DFT results

compound & space group & case & functional & result \\
\hline
BiSnInAg$_9$ & Amm2 & +1.5% uniaxial deformation along [100], cell otherwise fixed & MACE-MPA-0 (machine-learned potential) & energy relative to the unstrained structure 1.064 meV atom⁻¹; uniaxial stress σ (positive in tension) 1.122 GPa \\
NbTaY$_3$La$_3$O$_{14}$ & P1 & (001)-plane biaxial strain: -1.6% & SevenNet-0 (machine-learned potential) & energy relative to the unstrained structure 4.671 meV atom⁻¹; average of the two in-plane principal stresses (tension taken as positive) -3.322 GPa \\
FeCuBaYO$_5$ & P4mm & (001)-plane biaxial strain: -1% & PET-OMat-S (machine-learned potential) & energy relative to the unstrained structure 2.382 meV atom⁻¹; average of the two in-plane principal stresses (tension taken as positive) -2.893 GPa \\
GaInPSb & Cm & uniaxially strained by -1.6% along [001] & PET-OMat-S (machine-learned potential) & energy relative to the unstrained structure 1.163 meV atom⁻¹; uniaxial stress σ (positive in tension) -0.801 GPa \\